Simulation summary

## InGaZnO$_{4}$ quenched into the amorphous state at 3 K ps⁻¹, O atom (bonded to 1 In, 1 Ga and 2 Zn; 3.47 Å from the defect) at interstitial H (charge -1; as a hydroxyl; nearest metals Ga at 2.4 Å, Ga at 2.5 Å, Zn at 2.5 Å, Ga at 2.8 Å and In at 2.8 Å)
HSE06 on r2SCAN geometries results
remark: such values missed their lab check; a learned potential made the glass; the structure isn't a minimum in HSE06; metals trap two of the electrons, and in HSE06 such forms are almost never as stable as charge +1; includes a lasting rearrangement of the glass
NQCC C_Q for ¹⁷O: 3.31 MHz